Simulation summary

When the Y₂Ir₃Ga(10-10) surface (P6₃/mmc, #194) (9.5 Å film) is calculated with HISS, the work function Φ is 3.3 eV. We ran HSE06 on the LaPtGeSi(1 1 0) surface (P2₁/m, #11) (9.0 Å film) and found that its work function Φ is 3.6 eV. We ran PBEsol+D3(BJ)+SOC on the Ti₂Ga₅(1 0 0) surface (P4/mbm, #127) (13.6 Å film) and found that its work function Φ is 3.9 eV. We ran PBEsol on the (10-10) surface of Na3Bi (P-3c1) (13.5 Å film) and found that its work function Φ is 3.5 eV. When the ScHfCo₂(1 1 0) surface (P4/mmm, #123) (8.8 Å film) is calculated with MS1, the work function Φ is 4.0 eV. We ran PBEsol on a (001)-cut slab of MnBiSe₂Br (about 13 Å thick, with Sb for the outermost Bi) and found that its work function Φ is 4.4 eV. We ran r²SCAN+D3(BJ) on the ZrCu₂Zn(1 1 0) surface (Fm-3m, #225) (10.8 Å film) and found that its work function Φ is 4.0 eV. We ran HSE06 on a neutral Ga-on-S antisite in a sheet of Ga₂TeS (48-atom cell) (remark: doubtful) and found that its work function Φ is 5.1 eV. When a nanosheet of Nb₂Pt₂SeS₃Te₄ is calculated with LDA (remark: doubtful), the work function Φ is 4.7 eV. Experimentally, Zr5Al3 (phase not stated) has a work function of 3 eV (1550 K, approximate). We ran PBEsol on the Zr₅Al₃(1 0 1) surface (I4/mcm, #140) (4.8 Å film) and found that its work function Φ is 3.8 eV. When a (110)-cut slab of Y₂ZnIn (about 10 Å thick, with Pb for the outermost In) is calculated with HSE06, the work function Φ is 3.7 eV. We ran r2SCAN on the NbMo₆(10-10) surface (R-3, #148) (3.4 Å film) and found that its work function Φ is 4.4 eV.